[DSH] magnesium orthovanadate (Mg3V2O8) [Cmce, orthorhombic], +1% biaxial strain in the (100) plane: calculated minimum direct band gap = 6.803 eV [expt.: unstrained Mg3V2O8 (Cmce): optical gap = 3.85 eV (fundamental absorption boundary, optical absorption)]
[PBEsol] HfTaWMo [Pmmm]: E_form = 0.00 eV/atom
[r2SCAN] MgZn2C3N6 [C2/m]: cell volume per atom = 10.7 Å³/atom
[HSE12s+SOC] VPt [P4/mmm, tetragonal]: density of electronic states g(E) within roughly 0.2 eV on either side of the Fermi level = 0.436 states/eV per atom, mean Fermi velocity ⟨vF⟩ = 6.748 10⁵ m/s